r²SCAN gives BiGe<sub>3</sub>O<sub>8</sub> (space group Immm) a mass density of 7.09 g cm⁻³, an E<sub>hull</sub> (compound itself excluded from the hull) of 198 meV/atom, a cohesion energy of 4.48 eV/atom and a density of states at the Fermi energy of 0.18 per eV per atom. isotropic Eliashberg theory in r2SCAN gives Cu<sub>3</sub>Mg<sub>2</sub>Ge (space group R-3m) an isotropic Eliashberg T<sub>c</sub> of 0.0 K. r2SCAN+rVV10 gives NbTiSrTl<sub>5</sub>Se<sub>8</sub>(1 0 0) (space group Pc) a surface formation energy of 0.2 J/m^2. r²SCAN predicts that Sn19Ge4 (space group I-43m) has a bulk modulus of 42 GPa. r2SCAN+D4 predicts that the (10-13) surface of CdS (space group P63/mmc) has a surface formation energy of 0.5 J/m^2. r2SCAN+U with independent particles and r2SCAN+U's gap, where absorption reaches 1 per μm predicts that α-Fe<sub>2</sub>O<sub>3</sub> (gap: own, wavelength: 193, thickness: 500) (remark: by direct transitions alone, 0.04 eV above the indirect gap) has a photon energy at which the absorption coefficient reaches 1 μm⁻¹ of 2.48 eV. r²SCAN gives ThS(10-12) (space group P6<sub>3</sub>/mmc) a surface formation energy of 1.1 J/m^2. r²SCAN predicts that Nb<sub>2</sub>Ti<sub>3</sub>C<sub>3</sub>N<sub>2</sub>(01-11) (space group P-3m1) has a surface formation energy of 2.3 J/m^2. r²SCAN gives CdAg<sub>2</sub>SiTe<sub>4</sub>(1 0 1) (space group I-4) a surface formation energy of 0.3 J/m^2. r²SCAN predicts that the (10-11) surface of WB4 (space group P63/mmc) has a work function Φ of 5.1 eV. r²SCAN gives RuCr<sub>2</sub>B<sub>12</sub> (space group Pnnm) a net spin moment of 0.0 Bohr magnetons per atom. Boltzmann equation in PET-MAD, on a structure that the potential relaxed and DFT didn't predicts that Ca<sub>2</sub>Sb<sub>2</sub>O<sub>5</sub> (space group Pnma) (temperature: 300) has a direction-averaged lattice thermal conductivity at room temperature from the phonon BTE with a machine-learning interatomic potential of 3.04 W m-1 K-1, a κ<sub>ph</sub> at room temperature along the most thermally conductive direction, from the BTE using a machine learning potential (MLP) of 4.38 W m-1 K-1, a κ<sub>L</sub> along the lowest-κ direction at room temperature (MLIP, BTE) of 1.43 W m-1 K-1, a max-to-min anisotropy ratio of the phonon thermal conductivity at room temperature from BTE calculations with a machine-learned force field of 3.06, an average lattice thermal conductivity without isotope scattering at room temperature from the Boltzmann transport equation with a machine-learned interatomic potential of 3.06 W m-1 K-1 and a MLIP-BTE average phonon linewidth normalized by frequency at room temperature of 2.93 %. Boltzmann equation in PET-MAD, on a structure that the potential relaxed and DFT didn't, with Cs's mass set to 85.5 gives Cs3YBi2 (space group Ibam) (temperature: 300, mass of: Cs, mass: 85.5) a wave-like tunneling fraction of κ<sub>L</sub> at room temperature from the Boltzmann transport equation with a machine learning potential and one element's atomic mass altered of 19.48 %, a proportion of heat-carrying phonon scattering due to 4-phonon interactions at room temperature (Peierls-Boltzmann equation, machine-learning force field, one element assigned a different mass) of 22.1 %, a phonon mean free path at 50% cumulative lattice thermal conductivity at room temperature (BTE, machine-learning potential, one element's mass changed) of 5.7 nm, a κ<sub>L</sub> along a at room temperature (MLIP + BTE, one element's mass changed) of 0.22 W m-1 K-1, a lattice thermal conductivity along the b axis at room temperature from the Boltzmann transport equation using a machine-learning potential with the atomic mass of one element changed of 0.24 W m-1 K-1 and a c-axis lattice thermal conductivity κ<sub>l</sub> at room temperature from Boltzmann transport with a machine-learning force field (MLFF) and a modified mass for one atomic species of 0.59 W m-1 K-1. HSE06, on the structure from r2SCAN+rVV10 gives MgErRbBr<sub>6</sub> (space group P312) a high-frequency dielectric constant (HSE06) of 2.66. r²SCAN gives the (11-1) surface of SiTe2O8 (space group P2/c) a surface formation energy of 1.1 J/m^2. r²SCAN gives α-NdB<sub>3</sub>O<sub>6</sub> (remark: 4f moments left out) a net spin moment of 0.0 Bohr magnetons per atom. r²SCAN predicts that Sn<sub>4</sub>O<sub>7</sub>F (space group Imm2) has a mass density of 6.53 g cm⁻³, an E<sub>hull</sub> (compound itself excluded from the hull) of 105 meV/atom, a cohesion energy of 4.61 eV/atom and a density of states at the Fermi energy of 0.08 per eV per atom. HSE06 with spin-orbit coupling predicts that BeCdZn2P4 (space group P21) has a calculated energy band gap of 1.2 eV. r²SCAN predicts that ZnFe<sub>4</sub>Nb<sub>3</sub>Sb<sub>4</sub> (space group R3m) has a maximum local moment m<sub>max</sub> of 1.69 μ_B, a saturation magnetisation μ_0M_s of 0.00 T, an absolute spin polarisation at the Fermi level of 0.00 % and an energy advantage of parallel spin alignment over the best alternative arrangement of -21.4 meV per magnetic atom. r²SCAN gives Ni<sub>7</sub>Fe<sub>3</sub>Gd<sub>2</sub> (space group P2/m) an atomic volume of 14 A^3/atom. HSE gives SbAsSe<sub>3</sub> (space group C2) a calculated energy band gap of 1.2 eV. r²SCAN gives Sm3NbO7 (space group P21/c) (temperature: 300) a four-phonon contribution to the total scattering rate of heat-carrying phonons at room temperature (BTE, r2SCAN) of 11.5 % and a MFP below which phonons contribute 50% of κ<sub>lat</sub> at room temperature (r²SCAN, BTE) of 14.6 nm. HSE06+D3 gives Al<sub>2</sub>O (space group Fmmm) an atomic volume of 17 A^3/atom. HSE gives BeIrSbS2 (space group Pca21) a calculated smallest valence-to-conduction band separation at the same k-point of 2.60 eV. r2SCAN, without spin-orbit coupling, over all directions predicts that Ca2OBr2 (space group Pnma) has an average electron effective mass of 0.43 m0. r²SCAN gives Co<sub>3</sub>ZnS<sub>4</sub> (space group P3m1) a mass density of 4.15 g cm⁻³, an E<sub>hull</sub> (compound itself excluded from the hull) of 32 meV/atom and a cohesion energy of 4.03 eV/atom. Boltzmann equation in r2SCAN predicts that Y6IrO12 (space group R-3) has a wave-like tunneling fraction of the lattice thermal conductivity at room temperature calculated with r2SCAN of 8.00 % and a mode-averaged phonon linewidth normalized by frequency at room temperature with the r2SCAN meta-GGA of 2.0 %. r²SCAN predicts that CrCs<sub>2</sub>Te<sub>2</sub>(1 3 0) (space group Ibam) has a work function Φ of 2.0 eV. r²SCAN predicts that CuP2 (space group P21/c) has a bulk modulus of 99 GPa. r²SCAN gives SrTiO3 (space group Ima2) a ΔE<sub>f</sub> of -3.5 eV/atom. As measured, SrTiO3 (Pm-3m) has a formation enthalpy of -1680.7 kJ/mol (298 K). r²SCAN predicts that Y5Ga2Pb13 (space group P2/m) has a min. optical phonon freq. of 30 cm-1, a maximum phonon frequency ω<sub>max</sub> at the Gamma point (no NAC) of 136 cm-1 and a frequency ω for in-phase motion of yttrium and its periodic copies of 92 cm-1. AMSET without the carriers' screening of phonons (r2SCAN's bands fitted to HSE06's, with spin-orbit coupling) predicts that InGaTe2 (space group R3m) (temperature: 600, bands: hse06, carriers: electrons, doping: 19) has a Seebeck coefficient calculated with AMSET at 600 K and an electron concentration of 10¹⁹ cm⁻³ of -393 μV/K, an n-type PF_max at 600 K calculated with AMSET of 41.8 μW/(cm K²), an n-type PF_max at 600 K (AMSET, best axis) of 50.1 μW/(cm K²), a best-to-worst-axis S²σ ratio at 600 K from AMSET, at the electron concentration that maximizes the best-axis S²σ of 2.0 and a peak n-type ZT at 600 K with an assumed lattice thermal conductivity of 1.27.